| compound | space group | case | method | density of states within about 0.2 eV of the Fermi energy [states/eV per atom] |
|---|---|---|---|---|
| TaPt2S6 | C2/m | on the lattice of TaPt2Se6 | optB88-vdW | 0.552 |